crystal; symmetry; system; functional; result
BiFe2LiO4; P4/nmm; -; r2SCAN; magnetic moment 0.00 μB/atom
HfS2Se2Sn; P2/m; +3% biaxial strain in the (100) plane; PBE+D3(BJ); atomic volume 24.4 Å^3/atom